Simulation summary

Task: estimate the r2SCANh result for Al2 Mg6 O9 (P3̄1m).
Answer: theoretical band gap 6.8 eV

Task: estimate the r²SCAN result for Ca2 O6 Sc1 Ta1 (P2₁/c).
Answer: net moment 0.0 μB/atom